rev-vdW-DF2 predicts that the band of the O-H stretch of hydrogen-bonded OH bonded to Si (the higher in wavenumber of 2 such; one mode per cell) at the reacting site after the step O-H* + O-Ru(C5H5)* → (O)2Ru* + CpH (earlier: RuCp2 binds at O-H and loses Cp as CpH) on amorphous SiO2 slab bearing 4.1 OH per square nanometer of surface (1.5 nm² cell) (remark: one small patch, and a learned potential made the glass; the product may have lower forms) has a bond length averaged over the stretching bonds of 0.980 Å.
rev-vdW-DF2 gives the band of the symmetric N-H stretch of weakly hydrogen-bonded NH2 bonded to Hf and Si (one mode per cell) at the reacting site after the step N-H* + Hf(NMe2)4 → N-Hf(NMe2)3* + HNMe2 on β-Si3N4(0001) with 6.0 NH2/nm² and 6.0 NH/nm² (1.5 nm² cell) (remark: the product may have lower forms) a bond length averaged over the stretching bonds of 1.027 Å.
PBEsol gives the band of the Ge-P stretch of PH2 bonded to Ge (one mode per cell) at the reacting site after the step PH3(g) → PH2* + H* (at two bonded surface atoms (bare Ge and bare Ge)) on otherwise H-terminated Si(110) (1.3 nm² cell) (remark: the product may have lower forms) a bond length averaged over the stretching bonds of 2.342 Å.
rev-vdW-DF2 predicts that the band of the antisymmetric W-F stretch of F bonded to Ru and W (the higher in wavenumber of 2 such; one mode per cell) at the reacting site after the step WF6 → WF5* + F* on bare Ru(0001) surface (1.0 nm² cell) (remark: the product may have lower forms) has a bond length averaged over the stretching bonds of 1.996 Å.
PBEsol gives the band of the O-H stretch of OH bonded to Ga (one mode per cell) at the reacting site before the step O-ZrCl3* + H2O → O-ZrCl2(OH)* + HCl (earlier: ZrCl4 binds at O-H and loses Cl as HCl) on amorphous InGaZnO4 with 6.9 OH per nm² (1.2 nm² cell) (remark: one small patch, and a learned potential made the glass; other bonds also changed, which the equation doesn't show) a bond length averaged over the stretching bonds of 0.973 Å.
r²SCAN+rVV10 gives the band of the antisymmetric Hf-O stretch of OH bonded to two Hf (the higher in wavenumber of 2 such; one mode per cell) at the reacting site after the step O-HfCl3* + H2O → O-HfCl2(OH)* + HCl (earlier: HfCl4 binds at O-H and loses Cl as HCl) on amorphous HfO2 slab bearing 6.7 OH per square nanometer of surface (1.2 nm² cell) (remark: one small patch, and a learned potential made the glass; the product may have lower forms) a bond length averaged over the stretching bonds of 2.076 Å and a longitudinal Cartesian force constant between the bonded atoms of 7.7 eV/Å².
PBEsol gives the band of the Ga-O stretch of OH2 bonded to Ga (mixed with the torsion of OH bonded to Ga; 4 modes per cell) on GaN(0001), with OH on three in four of the top Ga atoms and H2O on the rest (1.0 nm² cell) (remark: the slab has an unscreened polarization field; another conformer than in r2SCAN+rVV10) a bond length averaged over the stretching bonds of 1.928 Å.
r²SCAN+rVV10 gives the band of the antisymmetric Al-N stretch of N bonded to two Al and two C (mixed with the skeletal bend at N bonded to two Al and two C; one mode per cell) at the reacting site after the step SiMe3* → SiMe2* + Me* (earlier: SiMe3(NMe2) dissociates at its bond to NMe2) on bare Al(111) surface (1.1 nm² cell) (remark: the product may have lower forms) a bond length averaged over the stretching bonds of 2.001 Å, a longitudinal Cartesian force constant between the bonded atoms of 5.4 eV/Å² and a contrib. of named motion to band of 55 %.
r²SCAN+rVV10 predicts that the band of the antisymmetric C-H stretch of CH3 bonded to C (2 modes per cell) at the reacting site after the step Ru(EtCp)2 → C14H17Ru* + H* (Ru(EtCp)2 dissociates at a C-H bond of an ethyl's CH3) on bare Ir(111) (1.0 nm² cell) (remark: the product may have lower forms) has a bond length averaged over the stretching bonds of 1.095 Å and a longitudinal Cartesian force constant between the bonded atoms of 29.4 eV/Å².
rev-vdW-DF2 predicts that the band of the symmetric Hf-N stretch of N bonded to two C and Hf (mixed with the rock of CH3 bonded to N; symmetric N-C stretch of CH3 bonded to N; one mode per cell) at the reacting site after the step O-H* + Hf(NMe2)4 → O-Hf(NMe2)3* + HNMe2 on AlN(10-10) fully covered with Al–OH and N–H groups (one adsorbate per top-layer Al or N) (0.9 nm² cell) (remark: the product may have lower forms) has a bond length averaged over the stretching bonds of 2.064 Å.
r²SCAN+rVV10 gives the band of the symmetric Mo-O stretch of O bonded to Ga and Mo (mixed with the Ga-O stretch of O bonded to Ga and Mo; one mode per cell) at the reacting site after the step MoO2Cl2 → MoO2Cl* + Cl* on bare β-Ga2O3(010) (1.4 nm² cell) (remark: other bonds also changed, which the equation doesn't show; the product may have lower forms) a bond length averaged over the stretching bonds of 1.799 Å, a longitudinal Cartesian force constant between the bonded atoms of 28.7 eV/Å² and a contrib. of named motion to band of 77 %.
r²SCAN+rVV10 gives the band of the O-H stretch of hydrogen-bonded OH bonded to three Al (3 modes per cell) at the reacting site before the step O-H* + SiMe3(NMe2) → O-SiMe3* + HNMe2 on hydroxylated α-Al2O3(1-102) surface with 4.1 terminal and 4.1 bridging OH groups per nm² (1.2 nm² cell) a bond length averaged over the stretching bonds of 1.013 Å, a longitudinal Cartesian force constant between the bonded atoms of 28.9 eV/Å² and a length of the H···O hydrogen bond of 1.65 Å.
PBEsol gives the band of the free S-H stretch of weakly hydrogen-bonded SH2 bonded to Zn (one mode per cell) at the reacting site after the step S-H* + HfCl4 → S-HfCl3* + HCl on H2S/zb-ZnS(110) (one molecule per top-layer Zn, 1/3 dissociated into SH and H) (1.2 nm² cell) (remark: the product may have lower forms) a bond length averaged over the stretching bonds of 1.359 Å.
rev-vdW-DF2 predicts that the band of the Hf-O stretch of OH bonded to Hf and two La (mixed with the skeletal bend at La bonded to eight O; one mode per cell) at the reacting site before the step O-HfCl3* + H2O → O-HfCl2(OH)* + HCl (earlier: HfCl4 binds at O-H and loses Cl as HCl) on hydroxylated hexagonal La2O3(0001), with 10.0 OH per nm² (1.2 nm² cell) (remark: one of several forms of this termination) has a bond length averaged over the stretching bonds of 2.114 Å.
PBEsol predicts that the band of the antisymmetric C-H stretch of CH3 bonded to N (mixed with the antisymmetric C-H stretch of CH3 bonded to C; the higher in wavenumber of 2 such; one mode per cell) at the reacting site after the step Si-H* + Hf(NEtMe)4 → Si-Hf(NEtMe)3* + HNEtMe on hydrogen-terminated Si0.5Ge0.5(100) (2×1 reconstruction, one hydrogen atom at each end of every dimer) (1.2 nm² cell) (remark: one random arrangement of the alloy; the product may have lower forms) has a bond length averaged over the stretching bonds of 1.103 Å.
r²SCAN+rVV10 predicts that the band of the symmetric Mo-C stretch of C bonded to three Mo and O (one mode per cell) at the reacting site after the step W(CO)6 → W(CO)5* + CO* on bare Mo(110) surface (1.1 nm² cell) (remark: the product may have lower forms) has a bond length averaged over the stretching bonds of 2.106 Å, a longitudinal Cartesian force constant between the bonded atoms of 9.7 eV/Å² and a contrib. of named motion to band of 68 %.